DFT results

compound & case & theory & remark & shortest bond length Ru-Al [Å] & longest bond length Ru-Al [Å] & shortest bond length Ru-Ru [Å] & longest bond length Ru-Ru [Å] & shortest bond length Ru-Cl (to the adsorbate) [Å] & longest bond length Ru-Cl (to the adsorbate) [Å] \\
\hline
clean RuAl(110) & surface Ru atom (bonded to 6 Al and 4 Ru, and to 2 Cl of the adsorbate; 0.2 Å above the adsorbate-free surface's top heavy atom) beside reacted WCl6 (split into Cl4W (on Al and Ru) and 2 × Cl (on Al and Ru)), coverage 1.00 per nm² & r2SCAN+rVV10 & other products may be lower & 2.57 & 2.70 & 2.89 & 3.13 & 2.50 & 2.51 \\